DFT results

formula; symmetry; theory; remark; highest optical phonon frequency at Γ [cm-1]
cubic sodium lead tantalum oxide NaPb4Ta3O12; Im-3m; MACE-MPA-0 (machine-learned potential); without LO-TO splitting; 794
trigonal hafnium tungsten oxide Hf7W6O30; P3; MACE-MPA-0 (machine-learned potential); without LO-TO splitting; 882
tetragonal intermetallic MoCo2Ni; P4/mmm; vdW-DF-C09; without LO-TO splitting; 262
orthorhombic La5As4Sb; Immm; PET-OMat-S (machine-learned potential); without LO-TO splitting; 168